formula & symmetry & case & theory & remark & electronic DOS in a window of about ±0.2 eV centered on the Fermi energy [states/eV per atom] \\
\hline
bcc Mo & - & (110) face, film thickness 11.1 Å & WC & - & 0.804 \\
Nb$_3$CN$_2$ & Immm, #71 & - & PBE & - & 0.422 \\
millerite (NiS) & R3m, #160 & (11-20) face, film thickness 4.7 Å & optB86b-vdW & - & 0.740 \\
PdNiSi2 & Pmn21 & (100) surface, 8.5 Å film & PBEsol & - & 0.415 \\
MnP-type PtGe & Pnma & - & PBEsol & - & 0.246 \\
CdSnAs2 & R-3m & (11-20) surface, 8.0 Å film & PBEsol & - & 0.447 \\
ZrWC2 & P-6m2 & (11-20) surface, 6.1 Å film & PBE & doubtful & 0.385 \\
TaN & - & (11-20)-oriented slab, ~7 Å thick, outermost Ta replaced by Nb & PBE & - & 0.512 \\
Ag & - & (0001) film, about 10 Å thick, with Au for the outermost Ag & PBE & doubtful & 0.281 \\
NiCu$_6$ & C2/m, #12 & (100) face, film thickness 8.4 Å & MS2 & doubtful: the k-mesh, or the interpolation on it, may be too coarse & 0.447 \\
TiTaRu2 & Pmma & (100) surface, 8.9 Å film & PBE & doubtful & 0.733 \\
Ti3CN2 & P-3m1 & (10-10) surface, 5.2 Å film & PBEsol & - & 0.490 \\